First-principles data

- Ga3AsSb2 in I-4m2, no. 119, neutral Sb-on-Ga antisite defect (next to 4 Sb), 30-atom supercell, elemental reference states: PBEsol+D3 (remark: doubtful: it includes the strain energy of another functional's geometry) defect formation enthalpy ΔH_f 1.9 eV